Calculated properties

1. MgAl2O4 with an amorphous structure, one H2 molecule: transition-state theory on rev-vdW-DF2 on r2SCAN+rVV10 geometries (remark: not checked against measurements; a learned potential made the glass; uncertain by an order of magnitude or more; a real film may be far more permeable; in some cells a lower path may be missing) log10 of the permeability coefficient in mol/(m·s·Pa) at infinite dilution and 25 °C, median over 5 simulation cells -46.5, log10 of the permeability coefficient in mol/(m·s·Pa) at infinite dilution and 200 °C, median over 5 simulation cells -34.3, log10 of the permeability coefficient in mol/(m·s·Pa) at infinite dilution and 400 °C, median over 5 simulation cells -28.1